Within r2SCAN meta-GGA, CaIn2Se4 (space group I422) is found to have a formation energy of -1.08 eV per atom.
BaZn2Ge2 (space group #69) was studied in rVV10 (remark: doubtful: it includes the strain energy of another functional's geometry), where its formation energy equals -0.38 eV per atom.